compound  space group  method  calculated band-gap energy [eV]
IrF2I2  Cmmm  hybrid DFT (HSE06)  0.0